1. Ga1 In1 S2 Se1 (space group Cm): DFT-HSE06 mean atomic volume 25.6 A^3/atom